Computed values

r2SCAN ΔSCF on r2SCAN+rVV10 geometries gives a surface Zn atom (bonded to 3 O, and to Cl of the adsorbate; 1.5 Å below the adsorbate-free surface's top heavy atom; one of 2 alike) beside reacted HCl (split into Cl (on Zn) and H (on O)) on pristine surface of amorphous InGaZnO4 (surface concentration Γ = 0.86 nm⁻²) (remark: its lab check passed, but had no case like this; one small patch, and a learned potential made the glass; other products may be lower) a core-level Zn 2p3/2 binding-energy shift (relative to the substrate's own line) of 0.34 eV, an initial-state part of the Zn 2p3/2 shift (relative to the substrate's own line) of 0.18 eV and a final-state (screening) part of the Zn 2p3/2 shift (relative to the substrate's own line) of 0.16 eV.

HSE06 ΔSCF on r2SCAN+rVV10 geometries gives a surface Zn atom (bonded to 3 O, and to N of the adsorbate; 0.7 Å below the adsorbate-free surface's top heavy atom) beside the adsorbed product of the step O-H* + Zr(NMe2)4 → O-Zr(NMe2)3* + HNMe2 on ZnO(0001) (wurtzite, hydroxylated, 5.6 bridging OH/nm²) (surface concentration Γ = 0.92 nm⁻²) (remark: its lab check passed, but had no case like this; the slab has an unscreened polarization field; the slab's own field lowers the top's lines by roughly 0.2 eV against the substrate's; the product may have lower forms) a core-level Zn 2p3/2 binding-energy shift (relative to the substrate's own line) of 0.04 eV.